[PBE0-D3(BJ)//ωB97X-D3(BJ)] gas-phase dissociative electron attachment e⁻ + ZnMe(dmp) → Zn(dmp)⁻ (rearranged) + CH3, dmp: 3-dimethylaminopropyl (remark: not checked against measurements): minimum energy thermochemically required for the reaction at 0 K = 2.60 eV